Simulation summary

boron nitride (BN) (space group F-43m), complex formed by substitutional silicon on the boron site and substitutional carbon on the boron site (Si_B–C_B), charge +1, spin 1/2, about Cs symmetry, nucleus: B with 4 N at 1.54 to 1.60 Å, 2.59 Å from the atom with the most spin, mean of 2 alike | HSE06 (remark: this charge is never the stable one) | ¹¹B nuclear quadrupole coupling eQV_zz/h -0.58 MHz | EFG asymmetry (Vxx − Vyy)/Vzz 0.77 | local spin population from Voronoi analysis 0.009 electrons | local s-channel spin population (PAW-sphere projection) 0.001 electrons | local p-channel spin population (PAW-sphere projection) 0.005 electrons